When a Si dangling bond (backed by three Si, a centre of the Pb family) with P in place of the Si near the interface of SiO2 on pseudomorphic Si0.75Ge0.25(110) with the in-plane lattice constant of Si (at a depth of 1.0 Å in the Si0.75Ge0.25 from interface 1) is calculated with HISS (remark: one site in one model; shallow levels aren't counted), the sole stable charge state within the Si0.75Ge0.25 band gap is 0.00 e.